Simulation summary

crystal & space group & system & functional & result \\
\hline
BaLa3Ag4 & P4/mmm & neutral lanthanum antisite on the barium site, 32-site supercell, all Δμ = 0 relative to the elemental phases & PET-MAD-S 1.6 (machine-learned potential) & defect formation energy -0.28 eV \\
TeP2O6ClF & P3 & - & r²SCAN+D3(BJ) & E_f -1.91 eV atom⁻¹ \\
BaCrNiAs2 & I-4m2 & - & PBEsol & unit cell dimension a 3.911 Å; length of lattice vector c 12.96 Å \\
LaAg5 & F-43m & neutral La-on-Ag antisite (16-fold site), 24-atom cell & r2SCAN & DOS within ~0.4 eV of E_F 0.554 states/eV per atom \\